DFT results

H2 dissociation (H2* → 2 H*) on Ir(111) with 1.2 preadsorbed Cp ligands per nm², 1.61 nm² of surface per periodic cell; rev-vdW-DF2 (remark: the saddle is mainly another motion than the bond's breaking); d(H–H) at the saddle point for the bond being cleaved: 0.77 Å; modulus of the imaginary harmonic frequency of the transition structure on a rigid slab: 300 cm⁻¹; Bader charge on the adsorbate in the transition state (net): 0.00 e; ΔE_ZPE‡ for the forward reaction: -0.02 eV